{"formula": "monoclinic HfO2", "sg": "P21/c", "case": "Ni on Hf's site, net spin 1 μB at charge -1 and 2 μB at charge -2", "xc": "HISS", "remark": "the spin is unsure; such values missed their lab check", "photoluminescence linewidth at 0 K for recombination of a conduction-band electron with the defect in charge state -1 [eV]": 0.65}
{"formula": "α-quartz SiO2", "case": "Si-site Zn, net spin moment: 2 μB for charge +2, 1 μB for charge +1", "xc": "HISS", "remark": "it has rearranged away from the named sites; the same atoms are lower as another defect; the spin is unsure; such values missed their lab check", "photoluminescence linewidth at 0 K for recombination of a conduction-band electron with the defect in charge state +2 [eV]": 0.62}
{"formula": "diamond cubic Si", "sg": "Fd-3m", "case": "Au on Si's site next to interstitial F, net spin 1 μB at charge +1 and 2 μB at charge 0", "xc": "DD-r2SCAN", "remark": "it has rearranged away from the named sites; the spin is unsure; such values missed their lab check", "photoluminescence linewidth at 0 K for recombination of a conduction-band electron with the defect in charge state +1 [eV]": 0.08, "emission FWHM at 0 K for hole capture in charge state 0 [eV]": 0.08}
{"formula": "4H-SiC", "sg": "P63mc", "case": "vacancy of C, on the quasi-cubic site of C, net spin 0 μB at charge 0 and 1 μB at charge -1", "xc": "DD-r2SCAN", "remark": "a lower electronic state was found; one charge is never the lowest (negative U); such values missed their lab check", "emission FWHM at 0 K for hole capture in charge state -1 [eV]": 0.40}
{"formula": "InGaZnO4", "sg": "No. 10", "case": "O-site N, ordered-cation model, O site with local environment Ga×2, Zn×2, mean 2.03 Å, N↑ − N↓ equivalent to 1 μB at q = 0 and 0 μB at q = -1", "xc": "HISS", "remark": "such values missed their lab check", "emission FWHM at 0 K for hole capture in charge state -1 [eV]": 0.46}
{"formula": "monoclinic Ga2O3", "case": "O-site As, on O bonded to 3 Ga at 1.91 Å on average, magnetization 1 μB per cell at charge +2 and 0 μB per cell at charge +1, not the lowest-energy form at charge +1", "xc": "HISS", "remark": "one charge is never the lowest (negative U); the host also self-traps holes; such values missed their lab check", "emission FWHM at 0 K for hole capture in charge state +1 [eV]": 0.51}
{"formula": "m-ZrO2", "case": "O-site S, O site with 3 Zr ligands, mean bond length 2.09 Å, net spin moment 1 μB when the charge is +1 and 0 μB when it is 0", "xc": "HISS", "remark": "it has rearranged away from the named sites; one charge is never the lowest (negative U); the host also self-traps holes; such values missed their lab check", "emission FWHM at 0 K for hole capture in charge state 0 [eV]": 0.46}
{"formula": "β-Si3N4", "case": "N vacancy defect adjacent to a Si vacancy defect, N site with 3 Si ligands, mean bond length 1.73 Å, net spin moment 3 μB when the charge is +2 and 2 μB when it is +1", "xc": "HISS", "remark": "the same atoms are lower as another defect; the spin is unsure; such values missed their lab check", "photoluminescence linewidth at 0 K for recombination of a conduction-band electron with the defect in charge state +2 [eV]": 0.62}
{"formula": "HfZrO4", "sg": "Pc", "case": "Pt on Hf's site, net spin 0 μB at charge -2 and 1 μB at charge -3, in a metastable form at charge -2", "xc": "HISS", "remark": "it has rearranged away from the named sites; one charge is never the lowest (negative U); the host also self-traps holes; such values missed their lab check", "emission FWHM at 0 K for hole capture in charge state -3 [eV]": 0.55}
{"formula": "zircon-type HfSiO4", "case": "Si vacancy defect, net spin moment: 3 μB for charge +1, 2 μB for charge 0", "xc": "HISS", "remark": "the same atoms are lower as another defect; the spin is unsure; such values missed their lab check", "photoluminescence linewidth at 0 K for recombination of a conduction-band electron with the defect in charge state +1 [eV]": 0.55}
{"formula": "zinc blende SiGe", "sg": "No. 216", "case": "Si-site Se, ordered alloy, total magnetic moment 1 μB for q = +1 and 0 μB for q = 0", "xc": "HISS", "remark": "such values missed their lab check", "photoluminescence linewidth at 0 K for recombination of a conduction-band electron with the defect in charge state +1 [eV]": 0.06, "emission FWHM at 0 K for hole capture in charge state 0 [eV]": 0.06}
{"formula": "wurtzite AlN", "sg": "No. 186", "case": "Al-site Zr, net spin moment: 0 μB for charge +1, 1 μB for charge 0", "xc": "HSE06", "remark": "such values missed their lab check", "emission FWHM at 0 K for hole capture in charge state 0 [eV]": 0.50}
{"formula": "wurtzite GaN", "sg": "No. 186", "case": "Ga-site Rh, net spin moment: 1 μB for charge +1, 2 μB for charge 0", "xc": "HSE06", "remark": "such values missed their lab check", "photoluminescence linewidth at 0 K for recombination of a conduction-band electron with the defect in charge state +1 [eV]": 0.44, "emission FWHM at 0 K for hole capture in charge state 0 [eV]": 0.41}
{"formula": "α-Al2O3", "sg": "R-3c", "case": "Ga on Al's site, net spin 1 μB at charge -1 and 0 μB at charge -2", "xc": "HISS", "remark": "one charge is never the lowest (negative U); such values missed their lab check", "emission FWHM at 0 K for hole capture in charge state -2 [eV]": 0.73}
{"formula": "zinc-blende GaAs", "sg": "F-43m", "case": "Ru on Ga's site, net spin 0 μB at charge +1 and 1 μB at charge 0", "xc": "DD-r2SCAN", "remark": "such values missed their lab check", "photoluminescence linewidth at 0 K for recombination of a conduction-band electron with the defect in charge state +1 [eV]": 0.12, "emission FWHM at 0 K for hole capture in charge state 0 [eV]": 0.11}